Simulation summary

Ruddlesden-Popper-type Ba3Ti2O7, stress-free, space group Fmm2 by r2SCAN+rVV10 (remark: not checked against measurements) → oxygen character of the valence-band-edge states 0.98, normalized projection of the CBM onto Ti atoms 0.90, normalized projection of the CBM onto O atoms 0.08
aqueous Y-O scission with HF as the etching species (YF2(H2O)-OY(OH)2(H2O) cluster for Y2O3), with 3 extra explicit water molecules and 1 M etchant, route where the new group first attaches to the metal by ωB97M-V/C-PCM//B3LYP-D4 (remark: this method missed its lab check; the metal has fewer neighbors than in many solids, so may react far more easily than its film; the metal may hold too few waters; ωB97M-V's barriers on metals are below measured ones; forms with a further bridge, which can be much lower, were left out) → ΔG‡ at 25 °C (maximum rise in G from the reactants or any prior minimum) 79.8 kJ/mol, log10 of the Eyring rate constant per bond (s⁻¹) at 25 °C and 1 M etchant -1.2
LiF (#225), cleavage along the (100) plane, both surfaces Li–F terminated, initial interplanar distance 1.99 Å at the cleavage plane by r²SCAN (remark: on a k-mesh that may miss the band edges) → calculated E_g with the two halves rigidly pulled apart by 1.4 Å 7.64 eV, calculated E_g with the two halves rigidly pulled apart by 1.9 Å 7.22 eV, calculated E_g with the two halves rigidly pulled apart by 2.6 Å 6.95 eV, calculated E_g with the two halves rigidly pulled apart by 3.6 Å 6.92 eV
reaction SiBrI2(g) + e⁻ → SiBrI(g) + I⁻(g) by r2SCAN-D4//ωB97X-D3(BJ) (remark: not checked against measurements) → E_th (thermochemical, 0 K) -1.24 eV
Mo(110) surface, no adsorbates or surface termination groups, reaction Me* → CH2* + H* (ligand's decomposition on a metal; following CH4 → Me* + H), 1.12 nm² simulation cell by rev-vdW-DF2//r2SCAN+rVV10 (remark: not checked against measurements) → energy of reaction -0.17 eV, reaction energy to the product at the most stable site found -0.27 eV
*CH2CH + *O → *C2H2 + *OH on Pt(111) by RPBE//rev-vdW-DF2 → barrier height from the separately adsorbed reactants 1.23 eV
Si(111), with one F on each top Si atom, etch step (*Si)3Si• + Br2(g) → (*Si)3SiBr + Br(g) (the dangling bond taking Br from Br2), 1.15 nm² cell by RPBE//r2SCAN+rVV10 (remark: not checked against measurements; without the halogen atom's spin-orbit coupling) → E_ads of the reactant prior to reaction (more negative = stronger binding) 0.12 eV, energy of the separated products relative to the separated reactants -1.01 eV, final-state energy before desorption, relative to the separated reactants -1.04 eV
aqueous etch step in which acetic acid breaks the Si-O bond of the SiO2 model cluster Si(OSiH3)2(OH)-OSiH3, explicit solvation by 3 further H2O, 1 mol dm⁻³ etchant, by an associative mechanism by r2SCAN-D4/SMD//B3LYP-D4 (remark: this method missed its lab check; in ωB97M-V/SMD it lies below a neighboring minimum, so is no barrier from that side) → G(TS1) − ΣG(isolated reactants) at 25 °C (Si–O bond formation and 2 H transfers) 61.9 kJ/mol, ΔG‡(TS2, H transfer) measured from the separated reactants at 25 °C 62.7 kJ/mol
amorphous InGaZnO4 of low density (4.75 g/cm³), O atom (bonded to 1 In, 1 Ga and 1 Zn at 1.84 to 2.12 Å), defect-free, quenched sample 4 by r²SCAN (remark: such values missed their lab check; a learned potential made the glass) → C_Q (e²qQ/h) of ¹⁷O 4.38 MHz, η (EFG) 0.64
reaction ZrClBr3(g) + e⁻ → ZrBr3⁺(g) + Cl⁻(g) + e⁻ by ωB97M-V//ωB97X-D3(BJ) (remark: not checked against measurements) → E_th (thermochemical, 0 K) 8.99 eV
gas-phase electron-impact dissociative ionization e + CHBr3 → CBr3⁺ + H + 2e by PBE0-D3(BJ)//ωB97X-D3(BJ) → E_th (thermochemical, 0 K) 11.60 eV
rutile TiO2 with 1 Mg for Ti and 1 O vacancy in 8 formula units, lowest arrangement found, (101) film clamped to the lattice of MoO2, space group P1, the ideal rutile cell's axes by r2SCAN+rVV10 (remark: this method missed its lab check; for one orientation of the dopants; the cell is polar, so this may be a frozen ferroelectric's response; r2SCAN+rVV10 missed a lab check of how strain shifts anatase's soft mode; undoped rutile TiO2 comes out much too soft) → soft TO mode frequency for E ∥ a 76 cm^-1, b-axis soft-mode frequency 86 cm^-1, soft-mode frequency along the c axis 76 cm^-1, fractional soft-mode contribution to ε_ion along a 0.28, proportion of the ionic dielectric response along b arising from the soft phonon 0.16, Δε_soft/ε_ion along c 0.14
otherwise hydrogen-terminated Si(001) 2x1 surface, reaction BH2* + H* → BH* + H2(g) (elimination from an adsorbed fragment; the group's H leaves with the other site's H) at neighbouring atoms of two dimers in one row (Ge-BH2 and Ge-H), 2.36 nm² simulation cell by r2SCAN+rVV10 (remark: other bonds change too; the surface rearranged as it relaxed) → zero-point energy correction to the activation energy -0.14 eV
bare MgO(100), O atom (bonded to C, and to Mg of the surface; O-C 1.16 Å, O-surface Mg 2.35 Å; one of 2 alike) of intact adsorbed W(CO)6, coverage 0.71 per nm² by PBEsol ΔSCF on r2SCAN+rVV10 geometries (remark: its lab check passed, but had no case like this) → O 1s XPS binding energy referred to the vacuum level of the surface before adsorption and calibrated to a single measured peak 537.42 eV, oxygen 1s core-electron binding energy shift (ΔCEBE) from the same level in the substrate 3.38 eV
ZrO2:Sb (12.5 cat%) in the monoclinic P21/c phase with compensating V_O on 3.12% of sites, zero stress, one Zr28Sb4O62 special quasirandom structure (SQS) by r2SCAN+rVV10 (remark: not checked against measurements) → short lattice constant of the pseudocubic cell 5.175 Å, pseudocubic lattice parameter b_pc, with a_pc ≤ b_pc ≤ c_pc 5.192 Å, length of the longest pseudocubic cell edge 5.401 Å
gas-phase reaction VEtCl3 → VCl3 + Et by CCSD(T)//PBE0-D3(BJ) (remark: the program warned about an electronic state) → BDE at 298 K 197.0 kJ/mol
HfO2(-111) (monoclinic, hydroxylated, 2.3 terminal OH nm⁻² + 2.3 bridging OH nm⁻²), surface O atom (bonded to 3 Hf, and to Ti of the adsorbate; 1.2 Å below the adsorbate-free surface's top heavy atom) beside the adsorbed product of the step O-H* + TiCl4 → O-TiCl3* + HCl, 0.76 nm⁻² coverage by r2SCAN ΔSCF on r2SCAN+rVV10 geometries (remark: its lab check passed, but had no case like this; the product may have lower forms) → O 1s XPS binding energy referred to the vacuum level of the surface before adsorption and calibrated to a single measured peak 535.31 eV, oxygen 1s core-electron binding energy shift (ΔCEBE) from the same level in the substrate 0.11 eV, initial-state part of BE(O 1s) − BE(substrate O 1s) 0.22 eV, final-state (screening) contribution to the O 1s binding energy shift from the substrate line -0.11 eV
a-InZnO (In:Zn = 1:2), O atom (bonded to 1 In and 3 Zn; 2.93 Å from the defect) (the higher in coupling of 2 such) at an O vacancy holding one H (charge -1; as H on metal; the missing O was bonded to 1 In and 3 Zn; nearest metals In at 1.9 Å, Zn at 1.9 Å, Zn at 2.3 Å, Zn at 2.4 Å and Zn at 3.6 Å) by r²SCAN (remark: such values missed their lab check; a learned potential made the glass; it may ionize in a larger cell; metals trap two of the electrons, and in HSE06 such forms are almost never as stable as charge +1) → C_Q (e²qQ/h) of ¹⁷O 2.36 MHz, η (EFG) 0.70
a Si dangling bond (backed by two O and one Si) near the interface of SiO2 on Si(001) (model 2), 0.9 Å into the amorphous SiO2 from interface 1, total charge 0, reaction: Si• + H2 → Si-H + H by RPBE (remark: one path at one site in one model; the same calculation in HSE06 missed its lab check) → forward barrier height 1.04 eV
Be/Hf co-substituted wurtzite AlN with cation-site fractions of 12.5% Be and 12.5% Hf, single-domain, fully relaxed Al36Be6Hf6N48 supercell, one special quasi-random structure by r²SCAN (remark: not checked against measurements) → piezoelectric tensor element e33 2.24 C/m2, piezoelectric tensor element e31 -0.74 C/m2, piezoelectric tensor element e15 -0.18 C/m2, e31,f -1.74 C/m2
FeF(CO)3⁻ + CO channel of dissociative attachment to FeF(CO)4 in the gas phase by PBE0-D3(BJ)//ωB97X-D3(BJ) (remark: not checked against measurements; the double hybrid and the other functionals disagree) → E_th (thermochemical, 0 K) -1.67 eV
an isolated pair of neutral Ru and W atoms, lowest electronic state found, relative to the separate atoms by scalar-relativistic r2SCAN (remark: not checked against measurements; lacks spin-orbit coupling, which matters here) → two-body interaction energy at 1.8 Å separation -2.272 eV, two-body interaction energy at 2 Å separation -3.640 eV
a-InZnO (In:Zn = 1:1), O atom (of a hydroxyl; neighbours Zn at 2.13 Å (which has 4 O), In at 2.19 Å (6 O), In at 2.20 Å (6 O); H at 1.010 Å; 1.01 Å from the defect) at interstitial H (charge +1; as a hydroxyl; nearest metals Zn at 2.4 Å, Zn at 2.6 Å, In at 2.6 Å, In at 2.8 Å and In at 3.0 Å) by HSE06 on r2SCAN geometries (remark: such values missed their lab check; a learned potential made the glass; the sign means little, as η is near 1) → C_Q (e²qQ/h) of ¹⁷O 4.11 MHz, η (EFG) 0.76
amorphous SiO2 surface with 4.1 fluorine atoms per square nanometer, etch step (*O)SiF3 + CH3F(g) → *OCH3 + SiF4(g) (CH3F breaking the last Si-O back bond; once the site has reacted with 1 HF), at the Si atom initially coordinated to three F at 1.56, 1.57 and 1.57 Å and one O at 1.61 Å, breaking the 1.61 Å bond, 1.45 nm² supercell by r2SCAN+rVV10 (remark: one patch of a glass that a learned potential made; one site of one small amorphous model; the surface is metastable, as it has a lower form; charges from the smooth valence density) → QTAIM charge of the reacting O atom in the transition state -1.53 e, QTAIM charge of the reacting Si atom in the transition state 3.30 e, QTAIM charge of the reacting C atom in the transition state 0.06 e, QTAIM charge of the reacting F atom in the transition state -0.78 e
pristine (101) facet of anatase TiO2, top Ti atom (originally bonded to 5 O) carrying 4 acac (the surface has 4 H on its O atoms), in-plane supercell area: 1.55 nm2 by r2SCAN+rVV10 (remark: crowded by its periodic images) → atoms-in-molecules (AIM) Bader charge of Ti 2.37 e, summed ligand Bader charge -2.48 e, Δz(Ti), outward positive 2.82 Å, bond length from the Ti atom to its nearest bonded surface atom 1.77 Å, number of remaining Ti–surface bonds 1
gas-phase dissociation ZrCp2Me⁻ → ZrCpMe + Cp⁻ by ωB97M-V//ωB97X-D3(BJ) (remark: not checked against measurements; a ground state's spin is unsure) → dissociation energy (T = 0 K) 3.16 eV
lanthanum-substituted HfO2 in the ferroelectric o-phase (Pca21) with a cation doping level of 6.25%, a compensating vacancy concentration of 1.56% of O sites and sequential dopant filling of adjacent (001) cation layers, stress: 0, cell: Hf30La2O63, polarization switching: homogeneous, path: via tetragonal by LDA (remark: the same calculation in r2SCAN+rVV10 missed its lab check; the tetragonal structure is distorted; real films switch at far lower fields) → intrinsic E_c from the steepest slope of the path (forward) 15.7 MV/cm, intrinsic E_c from the steepest slope of the path (backward) 7.6 MV/cm
WSe2 (bottom)/H-WSTe (top) bilayer with AbA BaB stacking and S-W-Te planes in ascending order, sites labeled bottom to top, uppercase for anions and lowercase for cations, strained to the same lattice parameter by optB86b-vdW (remark: not checked against measurements; sensitive to the choice of valence shells) → vertical separation between the closest atomic planes of neighboring layers 3.108 Å
amorphous Al2O3 with 7.2×10¹⁴ OH/cm², tricarbonyl(cycloheptatriene)molybdenum adsorbed on a full inhibitor layer of bis(dimethylamino)dimethylsilane (bound by SiMe2(NMe2)2 + H* → SiC4H12N* + C2H7N; 1.8 per nm²), less one molecule per cell,, 1.11 nm² surface unit cell, gas-phase pressure of 10 Pa by transition-state theory on r2SCAN+rVV10 (remark: not checked against measurements; one patch of a glass that a learned potential made; the slab has a lower form; with estimated vibrations) → log10(equilibrium coverage) of the molecularly adsorbed species at 250 °C, as a fraction of sites and with reactions neglected -4.5
bare Co(0001), ordered monolayer of the thiol C11H24OS (R-SH → RS* + ½ H2, R = 11-hydroxyundecyl), 5.44 molecules per nm², 2 per cell by rev-vdW-DF2 (remark: not checked against measurements; uncertain by about 0.2 μB) → FM slab spin moment difference, coated minus uncoated -0.5 μB per molecule
the aqueous cleavage of the Zn-O bond of Zn(OH)(H2O)2-OZn(OH)(H2O)2 (a cluster model of an oxide of In, Ga, Zn or Sn, such as IGZO or ITO) by HF2⁻, 3 further explicit waters, etchant at 1 mol/L, a path on which the metal first binds the new group by LC-ωPBE-D3(BJ)/SMD//B3LYP-D4 (remark: this method missed its lab check; the metal has fewer neighbors than in many solids, so may react far more easily than its film; the metal may hold too few waters; ωB97M-V's barriers on metals are below measured ones; forms with a further bridge, which can be much lower, were left out) → Gibbs free energy of activation ΔG‡ at 25 °C for the greatest climb from the reactants or any previously reached minimum (whether or not on the path) 46.8 kJ/mol, log10 of the Eyring rate constant per bond (s⁻¹) at 25 °C and 1 M etchant 4.6
free pair of neutral fluorine and yttrium atoms, lowest state found, E(AB) − E(A) − E(B) by scalar-relativistic LDA (remark: not checked against measurements) → two-body interaction energy at 0.15 Å separation 11513.5 eV, two-body interaction energy at 0.2 Å separation 6761.6 eV, two-body interaction energy at 0.25 Å separation 4267.6 eV, two-body interaction energy at 0.3 Å separation 2797.3 eV, two-body interaction energy at 0.35 Å separation 1901.3 eV, two-body interaction energy at 0.4 Å separation 1339.0 eV